Computed values

A film with its surfaces parallel to the (111) planes of CeAl3 (cerium trialuminide) (ca. 10 Å thick, outermost cerium exchanged for lanthanum) was studied in r2SCAN meta-GGA, where its density of states within about 0.2 eV of the Fermi energy equals 0.896 states/eV per atom.

Within SCC-DFTB (tight binding), the (0001) surface of Ag [R-3m] (4.9 Å film) is found to have a density of states within about 0.2 eV of the Fermi energy of 0.340 states/eV per atom.

The (110) face of Cu (copper) (6.3 Å thick) was studied in DFT (PBEsol) (remark: doubtful), where its density of states within about 0.2 eV of the Fermi energy equals 0.351 states/eV per atom.

Within DFT (PBEsol), the (100) surface of Ti2CN [Pmmn] (4.5 Å film) is found to have a density of states within about 0.2 eV of the Fermi energy of 0.436 states/eV per atom.